We ran r2SCAN with spin–orbit coupling on NaLiSe in Pnma and found that its r2SCAN+SOC band gap is 3.19 eV.
We ran r2SCAN+rVV10 on Cs3Pr3NpS8 in R-3m, no. 166 and found that its mean atoms-in-molecules (AIM) charge on Cs is 0.81 e, its mean atoms-in-molecules (AIM) charge on Pr is 1.97 e, its mean atoms-in-molecules (AIM) charge on Np is 2.05 e and its mean atoms-in-molecules (AIM) charge on S is -1.30 e.
We ran HSE06 on BaNdNpO6 in P-31c, no. 163 (remark: 4f levels left out) and found that its calculated minimum direct band gap is 3.21 eV, its calculated band gap with SOC is 2.84 eV and its calculated Eg^dir (with SOC) is 2.84 eV.
When Ru4Rh3Pt2 in C2/m is calculated with r2SCAN, the (ρλ)_max (worst transport axis) is 7.00 ×10⁻¹⁶ Ω m².